Simulation summary

crystal	symmetry	system	method	remark	result
C6H14Fe2N4O4Se2	P-1	-	mTASK	-	hole mass (harmonic mean over directions) 3.660 m_e
SnInSb	I4mm	-	DFT (r2SCAN)	-	density of states within about 0.2 eV of the Fermi level 0.512 states/eV per atom; mean Fermi velocity 10.02 10⁵ m/s; shear modulus (Hill average) 9.46 GPa; Young's modulus (Hill average) 25.49 GPa; elastic constant C11 53.91 GPa; elastic constant C12 35.35 GPa
InSbSSe2	P3m1	-1% uniaxial strain along [11-20]	HSE06+D3(BJ)	-	theoretical band gap 0.9 eV
TiZrSi	P-62m	-	DFT (PBEsol)	-	density of states within about 0.2 eV of the Fermi level 0.672 states/eV per atom; shear modulus (Hill average) 88.31 GPa; Young's modulus (Hill average) 220.6 GPa; elastic constant C11 266.2 GPa; elastic constant C12 76.79 GPa; elastic constant C13 108.7 GPa
SnHg3S4	P-43m	+2% biaxial strain in the (001) plane	DFT (r2SCAN)	doubtful	hole mass (harmonic mean over directions) 1.099 m_e
Sc2BaSe4O12	P-1	-	MACE-MPA-0 (machine-learned potential)	-	bulk modulus 38 GPa
Ba2Ga3Al4Ge	P-4m2	-	DFT (PBEsol)	-	volume 22 Å³/atom
Sc2SnTe4	I-4m2	-	vdW-DF-cx	-	volume 31 Å³/atom
Al4ZrTi2O12	R-3	+3% uniaxial strain along [11-20]	DFT (PBEsol)	-	volume 10 Å³/atom
CuPt12Fe3	P4/mmm	-	SevenNet-0 (machine-learned potential)	not the ground state	energy of formation -0.2 eV/atom
AlGa4BP6	P3m1	-	PET-OMat-S (machine-learned potential)	without LO-TO splitting	top optical phonon 708 cm-1
InSc2B2N5	P-1	-	hybrid DFT (HSE06)	-	theoretical smallest direct gap 2.490 eV
Ge6SnSSe6	R3m	-	DFT (PBEsol)	-	density 5.694 g/cm³; mean distance to the nearest neighbour 2.682 Å; lattice constant a 3.930 Å; lattice constant c 69.35 Å; mean distance from the Ge site to its 6 nearest neighbours 2.789 Å
NbSr2AlO6	I4/mmm	P4/mmm order with 100% unlike pairs	r2SCAN+rVV10	doubtful: it includes the strain energy of another functional's geometry	energy relative to the P4/mmm order with 33% unlike pairs -63.96 meV/atom
Ag2SbInTe4	C2	-	HLE16	doubtful	mean electron mass 0.60 m_e
TaLaMgBaO6	F-43m	-	MACE-MPA-0 (machine-learned potential)	-	energy of formation -3.2 eV/atom